| Formula | Space group | Case | Theory | DOS within ~0.4 eV of EF [states/eV per atom] |
|---|---|---|---|---|
| CaSb2 | P21/m | neutral Sb vacancy (8-fold site), 24-atom cell | PBEsol | 0.305 |